Calculated properties

At the r²SCAN+rVV10 level, a 5-atom tantalum cluster on the bare (110) surface of rutile TiO2 (lowest heaped or upright form) (remark: depends on the slab's thickness) shows a r_min(Ta-Ta) within the cluster of 2.71 Å, a d_min to surface O of 2.03 Å, a Bader net charge on the supported cluster (positive = electron-deficient) of 3.80 e, a net Hirshfeld spin moment of the cluster of 1.8 μ_B and a binding energy of the cluster to the surface, relative to the free cluster in the same frozen geometry (positive if bound) of 14.72 eV.
At the r²SCAN+rVV10 level, Ta_4 cluster on monolayer MoSe2 (lowest heaped or upright form) shows a r_min(Ta-Ta) within the cluster of 2.63 Å, a d_min to surface Se of 2.45 Å, a Bader net charge on the supported cluster (positive = electron-deficient) of 2.26 e, a net Hirshfeld spin moment of the cluster of 0.1 μ_B and a binding energy of the cluster to the surface, relative to the free cluster in the same frozen geometry (positive if bound) of 4.86 eV.